First-principles data

Within DFT (PBEsol), the neutral zinc vacancy in C15 HfZn2 (Fd-3m, cubic) (24-atom host supercell, Zn-rich regime) (remark: doubtful: it includes the strain energy of another functional's geometry) is found to have a formation energy of 2.45 eV.

SnGeO4 (Cmmm, orthorhombic) was studied in DFT (r2SCAN), where its volume equals 10.7 Å³/atom.

Within hybrid DFT (HSE06), indium at the tungsten position in a sheet of WSeTe (1 out of 12) is found to have a largest spin moment on one atom of 0.296 μB.

EuAg4Au (Cmmm, orthorhombic) was studied in DFT (r2SCAN) (remark: doubtful: it includes the strain energy of another functional's geometry), where its energy of mixing from EuAu5 and EuAg5 in the P6/mmm structure equals -18.99 meV/atom.

Within PBE+D3(BJ), mercury at the indium position in InGa3Se3S (P3m1, trigonal) (1 out of 4) is found to have a substitution energy of 1.27 eV.

Within DFT (r2SCAN), the (1 0 0) MgHg2Te3 surface (I-4m2, tetragonal) (slab thickness = 4.6 Å) is found to have a mean distance to the nearest neighbour of 2.753 Å, a distance between the film's outermost nuclei of 3.045 Å and a shortest distance between two atoms of 2.734 Å.

Ca2Ir3O8 (R-3m) was studied in LAK (remark: doubtful: it includes the strain energy of another functional's geometry), where its formation energy equals -1.70 eV/atom.

Within DFT (r2SCAN), the (10-10) surface of In (P63/mmc) (5.7 Å film) is found to have a work function of 4.14 eV. Experimentally, In (I4/mmm) has a work function of 4.2 eV.

The neutral niobium vacancy in AlNbO4 (aluminum orthoniobate) (Pnc2, orthorhombic) (calculated in a cell of 48 atoms) was studied in DFT (PBEsol), where its net spin moment of the cell equals 5 μB and its largest spin moment on one atom equals 0.938 μB.

Within hybrid DFT (HSE06), the (11-20) surface of wurtzite BeTe (P63mc) (8.0 Å film) is found to have an ionization energy of 6.08 eV.

Within PET-OMat-S (machine-learned potential), gallium at the silicon position in Zn2SiO4 (zinc orthosilicate) (I-42d, tetragonal) (1 out of 4) is found to have a substitution energy of 4.83 eV.

the (11-20) RbLaO2 surface (R-3m, rhombohedral) (slab thickness = 3.8 Å) was studied in DFT (PBE), where its ionization energy equals 3.35 eV.